A (101)-oriented surface of WNi3Zn2 (#123) (film thickness 5.1 Å) was studied in GGA-PBEsol, where its DOS near EF (about ±0.2 eV) equals 0.798 states/eV per atom.
Within TASK, a two-dimensional (2D) nanosheet of rhodium tribromide (#12) (4L) is found to have an electron affinity (EA) of 4.57 eV.
Within r²SCAN, N-site C (site 2 of 4) in TaNb4V2N7 (#187) (14.3% C substitution) is found to have a calculated E_LUMO − E_HOMO of 0.000 eV.
Au8In2SnPbSb4 (#65) was studied in HSE, where its V/N equals 23.4 Å3/atom.
Within GGA-PBEsol, a (10-10)-oriented surface of IrNi (#166) (film thickness 4.6 Å) is found to have a surface energy γ of 2.91 J/m².
Within GGA-PBEsol, a (10-10)-oriented surface of polonium (#166) (film thickness 12.4 Å) is found to have a DOS near EF (about ±0.2 eV) of 0.349 states/eV per atom.
Within r2SCANh, In-site Gd in cadmium indate (#141) (substitution level 1/8) is found to have a calculated largest gap near EF of 2.352 eV, a calculated E_LUMO − E_HOMO of 2.352 eV, a net μ_spin per cell of 7 μB and a highest spin moment of any atom of 6.923 μB.
Within GGA-PBEsol, a (100)-oriented surface of MgRu2Ge2 (#139) (film thickness 8.4 Å) is found to have a work function φ of 4.52 eV.
A two-dimensional (2D) nanosheet of MgBrAt (#12) (1L) was studied in rVV10, where its average electron effective mass equals 0.25 m₀.
Neutral H in an interstitial position in MnFeNi2 (#123) (periodic cell with 32 atoms) was studied in r²SCAN, where its maximum change in position of a host atom equals 0.100 Å.
Sc5Co4Cu (#123) was studied in GGA-PBEsol, where its frequency of the lowest Γ-point optical mode (negative values denote imaginary frequencies) equals 62.28 cm-1.
Within GGA-PBEsol, a neutral Sb vacancy (site 2 of 6) in InGa6AsSb6 (P1) (42-atom cell, from the pure elements) is found to have a defect formation energy of 1.98 eV.
A neutral Cr vacancy defect in Hf4CrN5 (#166) (40-site supercell, all Δμ = 0 relative to the elemental phases) was studied in r²SCAN, where its defect formation energy equals 0.10 eV.
Within GGA-PBEsol, a (101)-oriented surface of Ba9Ga4 (#87) (film thickness 10.4 Å) is found to have a surface energy γ of 0.36 J/m².
Within MACE-MPA-0 (machine-learned potential), a (001)-oriented surface of NaMoF6 (#225) (film thickness 4.2 Å) is found to have a surface energy γ of 0.18 J/m².
A neutral Cu-on-Ti antisite in Cu2Ti3CrS8 (#166) (periodic cell with 28 atoms) was studied in PBEsol+DMFT (remark: not the ground state), where its largest lasting magnetic moment of any d shell in the paramagnetic regime equals 3.035 μB and its largest instantaneous d-shell magnetic moment equals 3.283 μB.
Within GGA-PBEsol, In-site Si in Mg2AgInSe4 (#121) (substitution level 1/5) is found to have a ΔE_sub of 1.55 eV.
Within GGA-PBEsol, a neutral Ge vacancy defect (site 3 of 7) in SnGe (#160) (periodic cell with 42 atoms) is found to have a DOS near EF (about ±0.4 eV) of 0.222 states/eV per atom.
Within HSE, Al-site Sn in Cr3Al (#223) (substitution level 1/8) is found to have a DOS near EF (about ±0.4 eV) of 0.539 states/eV per atom.
Within PET-OMat-S (machine-learned potential), a neutral Pd vacancy defect (site 3 of 3) in La2Pd4Ga3Si (#21) (30-site supercell, all Δμ = 0 relative to the elemental phases) is found to have a defect formation energy of 1.78 eV.
Cs2KRbCa4Bi4 (#107) was studied in GGA-PBEsol, where its transverse sound velocity vt of the polycrystalline aggregate equals 1.358 km/s and its Debye temperature from elastic wave velocities equals 129.4 K.
Within PET-OMat-S (machine-learned potential), a neutral Li vacancy defect in LiTi3O6 (#146) (40-site supercell, all Δμ = 0 relative to the elemental phases) is found to have a defect formation energy of 2.03 eV.
A (100)-oriented surface of La2GeS5 (#55) (film thickness 7.7 Å) was studied in HSE (remark: doubtful: it includes the strain energy of another functional's geometry), where its surface energy γ equals 0.36 J/m².
Within MS-B86bl, Co2AlSi2 (#164) is found to have a DOS near EF (about ±0.4 eV) of 0.342 states/eV per atom.
A neutral O vacancy defect (site 5 of 6) in Sc2ZnVO6 (#1) (30-site supercell, all Δμ = 0 relative to the elemental phases) was studied in r²SCAN, where its defect formation energy equals 5.24 eV.
Within HSE, the (001) surface of CoCu2 (P2/m) (12.3 Å film) (remark: doubtful: it includes the strain energy of another functional's geometry) is found to have a surface energy γ of 1.70 J/m².
Within GGA-PBEsol, NiGe4 (P4/nbm) (remark: without LO-TO splitting) is found to have a maximum zone-center phonon frequency (no LO-TO splitting) of 222 cm-1.
Within HSE, Zr-site Ti in ZrAu2Al (#225) (substitution level 1/8) is found to have a ΔE_sub of 0.50 eV.
Within PET-OMat-S+D3(BJ) (machine-learned potential), Al4GaN3As2 (P1) is found to have a V/N of 14.5 Å3/atom.
Within GGA-PBEsol, Zr6C5O (C2/m) is found to have a calculated energy band gap of 0.00 eV.
A (10-11)-oriented surface of mu-phase Ta7Ni6 (film thickness 12.5 Å) was studied in HSE (remark: doubtful: it includes the strain energy of another functional's geometry), where its surface energy γ equals 2.97 J/m².
Within vdW-DF2, the (10-10) surface of KCoCl3 (P63/mmc) (11.8 Å film) (remark: doubtful) is found to have a work function φ of 5.10 eV.